At the detailed balance with unit sticking on rev-vdW-DF2 level, Al(acac)I2 adsorbed on Al-terminated θ-CuAl2(001) (acac: acetylacetonate) (remark: this method missed its lab check on binding energies; an adsorbate has partly split) shows a log10 of the desorption rate constant in s⁻¹ at 200 °C of -4.1, a log10 of the desorption rate constant in s⁻¹ at 300 °C of 0.1 and a log10 of the desorption rate constant in s⁻¹ at 400 °C of 3.0.